Task: estimate the r²SCAN result for Ca2IrO6Pt in C2/m, No. 12.
Answer: formation energy -1.85 eV per atom

Task: estimate the r2SCAN+rVV10 result for Al4La12Mn3Se28 in P1, No. 1.
Answer: formation energy -1.87 eV per atom

Q: What does r²SCAN give for Au5Ca6Sb in Immm, No. 71?
A: The formation energy is -0.87 eV per atom.

Task: estimate the r2SCAN+rVV10 result for AlBa2Sb2 in Ibam, No. 72.
Answer: formation energy -0.95 eV per atom